Computed values

When FeCoRh$_2$ (space group P4/mmm) is calculated with r²SCAN+SOC, the orbital moments (spins along c, Fe) is 0.064 μB, the orbital moments (spins along c, Rh) is 0.072 μB, the orbital moments (spins along a, Fe) is 0.063 μB and the orbital moments (spins along a, Rh) is 0.070 μB.
When MnRh$_4$ (space group I4/m) is calculated with r²SCAN+SOC, the orbital moments (spins along c, Mn) is 0.029 μB and the orbital moments (spins along a, Mn) is 0.026 μB.
When NbCo$_2$Pd (space group P4/mmm) is calculated with r²SCAN+SOC, the orbital moments (spins along c, Nb) is -0.006 μB.
When V$_2$Ni$_8$Pt (space group C2/m) is calculated with r²SCAN+SOC, the orbital moments (spins along [0.03 0 1], V) is -0.018 μB, the orbital moments (spins along [0.03 0 1], Pt) is 0.021 μB and the orbital moments (spins along b, Pt) is 0.028 μB.